Calculated properties

| compound | space group | case | method | workfunction [eV] |
|---|---|---|---|---|
| Al₆Fe(101) surface | Cmcm, orthorhombic | no spin | DFT (r2SCAN) | 4.25 |